DFT results

Within r2SCAN, Ti3Hf4N7 in R-3m (+4.5% uniaxial strain along [0001], other dimensions held) (remark: doubtful) is found to have a ΔE vs. the undeformed cell of 30.50 meV/atom.

Within PET-OMat-S (machine-learned potential), NiPt in P3m1 (+1.6% biaxial strain in the (11-20) plane) is found to have a ΔE vs. the undeformed cell of 7.669 meV/atom and a half-trace of the in-plane stress tensor (compression negative) of 5.619 GPa.

AlScMgO4 in R3m (+0.5% biaxial strain in the (0001) plane) was studied in rigid-ion Morse (force field), where its ΔE vs. the undeformed cell equals 0.479 meV/atom and its half-trace of the in-plane stress tensor (compression negative) equals 1.422 GPa.

Within r2SCAN, GaIn3SbAs3 in Pmm2 (+2% biaxial strain in the (001) plane, other dimensions held) is found to have a ΔE vs. the undeformed cell of 8.323 meV/atom and a half-trace of the in-plane stress tensor (compression negative) of 2.277 GPa.

Within PET-OMat-S (machine-learned potential), VTi3Si8 in Amm2 (-2.4% biaxial strain in the (001) plane) is found to have a ΔE vs. the undeformed cell of 17.40 meV/atom and a half-trace of the in-plane stress tensor (compression negative) of -8.672 GPa.

Within PET-OMat-S (machine-learned potential), CoFeB2 in Pmn2_1 (+1.5% biaxial strain in the (001) plane, other dimensions held) is found to have a ΔE vs. the undeformed cell of 6.576 meV/atom and a half-trace of the in-plane stress tensor (compression negative) of 8.586 GPa.

Ag2CO3 in P2_1/m (+1.2% shear strain between [100] and [010]) was studied in PBE, where its ΔE vs. the undeformed cell equals 0.038 meV/atom and its shear stress τ equals 0.071 GPa.

Cd5PbS2Se4 in Cm (+0.75% uniaxial strain along [010]) was studied in MACE-MPA-0 (machine-learned potential), where its ΔE vs. the undeformed cell equals 0.163 meV/atom and its applied uniaxial stress (σ > 0 for tension) equals 0.229 GPa.